Calculated properties

SrV₂O(PO₄)₂ (space group Pnma, orthorhombic) by r2SCAN+U → modulus of elasticity in shear 45 GPa, Young's modulus (Y) 118 GPa
Lu₄Si₉O₃N₁₄ (space group Cm, monoclinic) by DFT (r2SCAN) → modulus of elasticity in shear 89 GPa, Young's modulus (Y) 229 GPa
MoFeSi (space group F-43m) by DFT (r2SCAN) → modulus of elasticity in shear 124 GPa, Young's modulus (Y) 316 GPa
WCoP (space group Pnma, orthorhombic) by DFT (r2SCAN) → modulus of elasticity in shear 129 GPa, Young's modulus (Y) 336 GPa
Ti₆NiPd (space group Pm3̄, cubic) by DFT (r2SCAN) → modulus of elasticity in shear 44 GPa, Young's modulus (Y) 120 GPa
Ni14RuZn5N4 (space group P4/m) by DFT (r2SCAN) → modulus of elasticity in shear 73 GPa, Young's modulus (Y) 196 GPa
W2TeSe3 (space group P63/mmc) by r2SCAN+rVV10 → modulus of elasticity in shear 35 GPa, Young's modulus (Y) 84 GPa
pyrochlore Y₂Ge₂O₇ (space group Fd3̄m, cubic) by DFT (PBEsol) → modulus of elasticity in shear 119 GPa, Young's modulus (Y) 298 GPa